Cs2AgNbSe4 in Fddd, No. 70, Sn_Nb center, 1 in every 4 substituted | LDA (remark: doubtful: it includes the strain energy of another functional's geometry) | energy of substitution: 2.90 eV
AgCrTiS4 in P2/m, No. 10, Mg_Ag center (site 1 of 2), 1 in every 4 substituted | mBEEF (remark: doubtful: it includes the strain energy of another functional's geometry) | energy of substitution: -2.51 eV
ScSbSe2Te in P1, No. 1, Cl_Te center (next to 2 Sb and 1 Sc), 1 in every 6 substituted | rMS-RPBEl (remark: doubtful: it includes the strain energy of another functional's geometry) | energy of substitution: 0.17 eV
Ti2TaCo8Al in Pmm2, No. 25, vanadium at the Ti position (next to 2 Al, 12 Co and 2 Ti), 1 in every 4 substituted | PBEsol | energy of substitution: 0.98 eV
In2AsSb in P1, No. 1, Ge_Sb center (site 1 of 2), 1 in every 8 substituted | PBEsol | energy of substitution: 0.75 eV
Ca2Au4Ga3Sn in C222, Cu substituting for Au (site 3 of 3), 1 in 12 | PBEsol | energy of substitution: 0.58 eV
Cs3RbK2Sb2 in P3m1, No. 156, Ba_K center (site 1 of 2), 1 in every 8 substituted | r2SCAN | energy of substitution: -0.39 eV
SrZn2P2 in I4/mmm, Al substituting for Zn, 1 in 10 | HSE06 (remark: doubtful: it includes the strain energy of another functional's geometry) | energy of substitution: 0.40 eV